DFT results

Q: What does SOGGA11 give for Sc$_3$PtZn$_2$ (P-3m1)?
A: The volume is 19.1 Å^3/atom.

Q: What does DFT-HSE06 give for ZrTiC (P-62m)?
A: The calculated electronic band gap is 0.00 eV.

Task: estimate the revTPSS result for TiNbCr$_4$ (F-43m).
Answer: density of states within about 0.2 eV of the Fermi energy 0.643 states/eV per atom

Q: What does HISS give for La$_2$GaSi$_2$ (P4/mbm) (same cell size and shape as Y$_2$GaSi$_2$)?
A: The calculated electronic band gap is 0.00 eV.

Task: estimate the rVV10 result for VZnBr$_4$ (C2/m) (same cell size and shape as VCdBr$_4$) (remark: without LO-TO splitting).
Answer: highest Γ-point phonon frequency 215 cm-1

Task: estimate the DFT-PBEsol result for YGeNO$_2$ (Imma).
Answer: volume 10.7 Å^3/atom

Task: estimate the DFT-r2SCAN result for Ru3Pt2Ni (P4/mmm) (remark: without LO-TO splitting).
Answer: highest Γ-point phonon frequency 249 cm-1

Q: What does PBEsol0 give for ordered Sc$_{0.5}$Ga$_{0.5}$N (P-3m1) (same cell size and shape as ScAlN$_2$)?
A: The calculated minimum vertical band gap is 2.621 eV.

Q: What does r2SCAN+rVV10 give for Ru$_2$MnGa (Fm-3m) (same cell size and shape as Co$_2$MnGa)?
A: The calculated electronic band gap is 0.00 eV.

Q: What does DFT-HSE06 give for AlB$_2$P$_3$ (P3m1) (same cell size and shape as AlB$_2$As$_3$)?
A: The lowest q = 0 optical phonon frequency ν$_{opt}$ (minus sign if imaginary) is 136.9 cm-1.

Task: estimate the PBEsol+D3(BJ) result for diantimony tritelluride (P2$_1$/m) (remark: doubtful: the gap is so narrow that the bands may be crossed or inverted).
Answer: calculated electronic band gap 0.12 eV
Experiment gives Sb2Te3 (phase not stated) a band gap of 0.3 eV (thermal gap, slowly crystallized samples; zero gap also reported).

Task: estimate the DFT-PBEsol result for BaBr$_3$ (P-1).
Answer: calculated electronic band gap 2.15 eV

Task: estimate the DD-r2SCANH result for InGaY$_2$N$_4$ (R3m) (+1.2% [11-20] uniaxial strain).
Answer: calculated minimum vertical band gap 1.902 eV

Task: estimate the DFT-PBEsol result for CdHgSeTe (Pm).
Answer: volume 31.3 Å^3/atom

Q: What does HISS give for cesium hexafluoroiodate(V) (R-3) (-2% isotropic strain within the (10-10) plane)?
A: The calculated electronic band gap is 5.77 eV.

Q: What does DFT-PBEsol give for Pd$_3$WSe$_5$ (R3)?
A: The formation energy is -0.08 eV/atom.

Q: What does DFT-HSE06 give for Rb$_2$LiBi (Cmcm) (-1% isotropic strain within the (001) plane)?
A: The lattice parameter a is 11.15 angstrom, the b-axis lattice constant is 8.837 angstrom, the c-axis length is 6.680 angstrom, the theoretical density is 3.905 g/cc, the average nearest-neighbour interatomic distance is 3.250 angstrom and the shortest Bi–X distance (X in the first shell) is 2.744 angstrom.

Task: estimate the WC result for GeSi$_2$ (P-3m1) (-3% isotropic strain within the (0001) plane) (remark: doubtful: the gap is so narrow that the bands may be crossed or inverted).
Answer: calculated minimum vertical band gap 1.337 eV

Task: estimate the HSEsol result for MgZn$_3$S$_2$Se$_2$ (P3m1) (same cell size and shape as CdZn$_3$S$_2$Se$_2$).
Answer: calculated minimum vertical band gap 2.487 eV

Q: What does EAM (force field) give for Ti$_3$Cu$_2$ (I4/mmm) (under 2 GPa pressure)?
A: The lowest q = 0 optical phonon frequency ν$_{opt}$ (minus sign if imaginary) is 145.6 cm-1.

Q: What does PET-OMAD-S (machine-learned potential) give for ordered Sn$_{0.125}$Si$_{0.875}$ (Amm2)?
A: The volume is 21.6 Å^3/atom.

Q: What does DFT-PBEsol give for AgCu$_2$Sn$_2$ (P-6m2)?
A: The density of states within about 0.2 eV of the Fermi energy is 0.363 states/eV per atom.

Task: estimate the BEEF-vdW result for K2MoOF5 (I4mm).
Answer: net magnetization 0.11 μ_B/atom

Task: estimate the EAM (force field) result for Ta$_4$Au (I4/m) (+2% isotropic strain within the (110) plane).
Answer: volume 18.6 Å^3/atom